VCrMo2C2N2 in P-3m1, lattice parameters set to TiCrMo2C2N2 values | r2SCAN | average nearest-neighbor distance ⟨dNN⟩: 2.116 Å | mean bond length between the V site and its 6 nearest neighbours: 2.119 Å